First-principles data

Calculations on an ordered monolayer of the thiol C18H38S (R-SH → RS* + ½ H2, R = octadecyl) on clean β-Mo2N(001) slab with rev-vdW-DF2 (remark: not checked against measurements; r2SCAN+rVV10's magnetism here may be an artefact; the uncoated surface has a lower, rebuilt form; a small difference, which magnifies errors) yield an energy change per molecule added on taking the packing density from 3.69 to 5.54 per nm² (negative if energy is released) of -3.0 eV.
Calculations on P substituting for Si at the C-core basal-plane 90° Shockley partial in SiC (P6_3mc, #186) (4H polytype, Burgers vector 1/3⟨1-100⟩, line along ⟨11-20⟩, glide plane (0001), core structure: glide set, with the single-period reconstruction, one defect per 12.3 Å of line) with r2SCAN meta-GGA (remark: this method missed its lab check in Si; the clean core has a lower form, which was corrected for) yield a defect–dislocation binding energy at EF = EV + 0.51 eV, positive for attraction of 0.30 eV and a defect–dislocation binding energy at EF = EV + 2.07 eV, positive for attraction of 0.70 eV.
Calculations on an O atom (bonded to 4 Zn; 2.40 Å from the defect) at interstitial H (charge -1; as H on metal; nearest metals Zn at 1.6 Å, In at 1.9 Å, Zn at 2.4 Å, Zn at 2.5 Å and Ga at 2.9 Å) in amorphous In-Ga-Zn-O (In:Ga:Zn = 2:1:3) with r2SCAN meta-GGA (remark: not checked against measurements; a learned potential made the glass; usually not the lowest form at this charge; without the cell's charged background, about 0.2 eV higher per unit of positive charge; with the core hole its sign may differ) yield an initial-state O 1s core-level binding energy shift relative to the O average in the defect-free film of -0.18 eV and an O 1s BE shift (initial state only, same atom, defective minus pristine) of -0.25 eV.
Calculations on oxygen-site carbon adjacent to hafnium-site yttrium in o-HfO2 (Pca2_1, #29) (charge -1, at a 4-fold site of O, C1 symmetry, local vibrational mode: the only one, an asymmetric Hf-C-Hf stretch) with r2SCAN meta-GGA (remark: its lab check passed, but had no case like this) yield a ν_harm of 861 cm⁻¹ and a harmonic wavenumber ν̃ with the defect's carbon-12 atom replaced by carbon-13 of 833 cm⁻¹.
With DFT (PBEsol), we obtain for Al substituting for Mo at the coincidence interface of tetragonal MoSi2(110) with N-terminated TiN(111) (one solute atom per 0.71 nm², matched at 4:9 surface cells, rotated by 0.1°, TiN strained by 0.9% and 0.6%) (remark: not checked against measurements; an idealized interface, with no sites tried inside the TiN; the solute relaxes over 1 Å off that site) a segregation energy at the most stable site, relative to a substitutional site in bulk MoSi2 (negative = favorable segregation) of -3.96 eV.
With rev-vdW-DF2, we obtain for inward migration of atomic nitrogen at the (111) surface of molybdenum (most weakly bound N adatom at a coverage of 9.7 atoms/nm² (5 per cell), the rest remaining adsorbed, from its most stable surface site to its most stable subsurface site within 2.15 Å of the surface) (remark: not checked against measurements; the layer reconstructs the surface, and other reconstructions may be lower; a whole plane shifted sideways, so it may depend on the slab's size; the saddle leads to a state with another adatom moved) an overall classical barrier height (ZPE excluded) of 2.04 eV.
With r2SCAN meta-GGA, we obtain for interstitial C in the core of the full 60° dislocation of C (Fd-3m, #227) (Burgers vector 1/2⟨110⟩, line along ⟨110⟩, glide plane (111), core structure: glide set, with a 5/7 ring and its core atoms paired along the line, one defect per 10.1 Å of line) (remark: this method missed its lab check in Si) a binding energy to the dislocation in charge state 0 (positive = attractive) of 8.15 eV, a binding energy to the dislocation in charge state +1 (positive = attractive) of 7.94 eV and a binding energy to the dislocation in charge state -1 (positive = attractive) of 9.29 eV.
Calculations on yttrium-site calcium adjacent to oxygen-site fluorine in cubic Y2O3 (Ia-3, #206) (charge -1, spin 1/2, on the Y site with 6 O at a mean 2.28 Å, about C1 symmetry, nucleus: O with 4 Y at 2.21 to 2.28 Å, 2.25 Å from the atom with the most spin) with PBEsol on HSE06 geometries (remark: the sign means little, as η is near 1) yield a CQ(¹⁷O) of 0.79 MHz.
Calculations on CO* on Si/Ti-terminated Ti5Si3(0001) (periodic surface cell of 1.44 square nanometres) with rev-vdW-DF2 (remark: the surface itself rearranges; at best metastable in rev-vdW-DF2) yield a work function Φ at 15.3 nm⁻² of 6.02 eV and an average Bader charge per adsorbate at a coverage of 15.3 nm⁻² of -0.54 e.
With RPBE ΔSCF on r²SCAN+rVV10 geometries, we obtain for a surface Ta atom (bonded to 5 N, and to Si of the adsorbate; 0.6 Å below the adsorbate-free surface's top heavy atom) beside intact adsorbed Si2Cl6 on bare cubic TaN(100), distorted (coverage 0.65 per nm²) (remark: its lab check passed, but had no case like this; the thin slab distorts; the surface is metastable, as it has a lower form; partly dissociated, with a bond stretched by over 18%; the slab is probably too thin, so it may be 0.4 eV off; its calibration, in a metal, may not carry over) a Ta 4f7/2 core-level binding energy relative to EF (calibrated against one experimental peak) of 23.64 eV.
Calculations on interstitial platinum in diamond-cubic Ge (Fd-3m, #227) (neutral, defect concentration 1 × 10²⁰ cm⁻³) with r²SCAN + T-matrix and Boltzmann transport (remark: this method missed its lab check) yield a phononic thermal conductivity kph at 200 K of 36.6 W m⁻¹ K⁻¹, a phononic thermal conductivity kph at 400 K of 22.7 W m⁻¹ K⁻¹ and a phononic thermal conductivity kph at 600 K of 16.8 W m⁻¹ K⁻¹.
Calculations on the reaction CoCp(CO)2* → Co(cyclo[CCHCHCHCH])(CO)2* + H* on Si-terminated CoSi2(111) precovered with 5.4 CH3 per nm² (periodic surface cell of 1.49 square nanometres) with RPBE//rev-vdW-DF2 (remark: the surface itself rearranges) yield a transition-state energy relative to the gas-phase reactant of 1.70 eV.
Calculations on gaseous CoCp(CO)(NCMe) (name: (acetonitrile)(carbonyl)(cyclopentadienyl)cobalt) with ωB97X-D3(BJ) (remark: a ground state's spin is unsure) yield a ZPVE of 3.847 eV.
Calculations on an O atom (neighbours Ga at 1.83 Å (which has 4 O), Zn at 1.97 Å (3 O), In at 2.13 Å (4 O); 2.75 Å from the defect) at an O vacancy (charge 0; the missing O was bonded to 2 In and 1 Zn; nearest metals In at 1.7 Å, In at 1.9 Å, Zn at 2.0 Å, Zn at 2.9 Å and Ga at 3.6 Å) in amorphous In-Ga-Zn-O (In:Ga:Zn = 2:1:2) (1 eV broadening, energies calibrated against the measured ZnO peak) with r²SCAN with a full core hole (remark: not checked against measurements; a learned potential made the glass) yield an O K-edge σ_abs at peak 1 of 3 of 0.96 Mb, an O K-edge XAS peak cross-section (peak 2 of 3) of 1.20 Mb and an O K-edge XANES intensity at the top of peak 3 of 3 (as a cross section) of 0.36 Mb.
With ωB97M-V/SMD//B3LYP-D4, we obtain for the HCl + Ge(OH)(GeH3)2(OGeH3) reaction yielding GeH3(OH) + GeCl(OH)(GeH3)2 in water (undissociated species, c = 1 mol/L, pure H2O as implicit solvent only) (remark: checked against only a few measurements) a ΔrG(25 °C) of -53.4 kJ mol⁻¹ and an electronic energy change of the reaction of -52.3 kJ mol⁻¹.
With PBEsol on r²SCAN geometries, we obtain for Nb interstitial in a-Ru80P20 (starting positions at the largest voids, after relaxation, mean over sites) (remark: the same calculation in r2SCAN missed its lab check; a learned potential made the glass; other atoms move most in some hops; single hops understate the barrier to diffusion) a min Em (single hop) of 1.57 eV.